| compound | system | functional | remark | standard deviation of the defect formation energy across sites (q = +2) [eV] |
|---|---|---|---|---|
| O vacancy in a-InGaZnO4 (quench rate 270 K/ps) | electron chemical potential at the CBM, ½O2 as the reservoir | HSE06 (relaxed in HSE06) | a learned potential made the glass; not checked against measurements | 0.72 |